Computed values

α-cristobalite SiO2(101) with 4.9 single silanols per nm², reaction O-GaMe2* + AcOH → O-GaMe(OAc)* + CH4 (co-reactant's ligand exchange; following O-H* + GaMe3 → O-GaMe2* + CH4; the grafted Ga is bonded to one O and one OH of the surface), 1.63 nm² cell | rev-vdW-DF2//r²SCAN+rVV10 (remark: r2SCAN+rVV10 missed its lab check on barriers) | activation barrier (from the adsorbed state) 0.72 eV | transition-state energy (relative to the separated reactants) -0.21 eV | reverse barrier (from the adsorbed products) 0.85 eV
Si(100)-(2×1):H, one H per surface dimer atom, reaction Si-H* + Ni(iPr-amd)2 → Si-Ni(iPr-amd)* + HiPr-amd (ligand exchange on a hydrogen-ended surface; iPr-amd = N,N'-diisopropylacetamidinato), 1.18 nm² supercell | rev-vdW-DF2//r²SCAN+rVV10 (remark: not checked against measurements; a lower path may exist; a spin crossing wasn't calculated; crowded by its periodic images) | activation barrier (from the adsorbed state) 1.30 eV | transition-state energy (relative to the separated reactants) -0.32 eV | reverse barrier (from the adsorbed products) 1.00 eV
bare Ge(100), with buckled dimers (p(2×2)), reaction WF6 → WF5* + F* (dissociative adsorption), 1.28 nm² cell | r²SCAN+rVV10 (remark: this method missed its lab check on barriers; a lower path may exist; the saddle covers only part of the step) | activation barrier (from the adsorbed state) 0.32 eV | transition-state energy (relative to the separated reactants) -0.37 eV | reverse barrier (from the adsorbed state) 0.26 eV | overall barrier (largest rise from any state to a later one) 0.32 eV
Si₀.₅Ge₀.₅(100)(2×1) with one F per dimer atom, etch step F2(g) → F (on a further Si and a further Ge) + F (on the site's own Ge), with the surface's Si-Ge parted (the first reaction of F2 near the Ge-Ge back bond of (*Ge)GeF3; once the site has reacted with 2 F2), 1.22 nm² supercell | RPBE//r²SCAN+rVV10 (remark: r2SCAN+rVV10 missed its lab check on barriers; a lower path may exist; another bond may react more easily; one random arrangement of the alloy; the saddle may be that of another motion) | activation barrier (from the adsorbed state) 0.09 eV | transition-state energy (relative to the separated reactants) 0.25 eV | reverse barrier 5.28 eV | overall barrier (largest rise from any state to a later one) 0.25 eV